Calculated properties

[rev-vdW-DF2//r2SCAN+rVV10] α-AlF3(01-12) carrying one AlF3 adspecies, reaction Al(NH2)3* → Al(NH2)3(g) at the added Al atom (originally bonded to 5 F), 1.92 nm² cell (remark: not checked against measurements): desorption energy of the etch product = 4.56 eV
[r2SCAN+rVV10] zinc-blende Al0.75Sc0.25N co-doped with 4.17% Hf on the cation sublattice and 4.17% C on the anion sublattice, stress-free, one quasi-random Al34Sc12Hf2C2N46 cell: mean Bader charge of Al = 2.48 e, mean Bader charge of Sc = 1.87 e, mean Bader charge of Hf = 2.16 e, mean Bader charge of N = -2.30 e, mean Bader charge of C = -2.67 e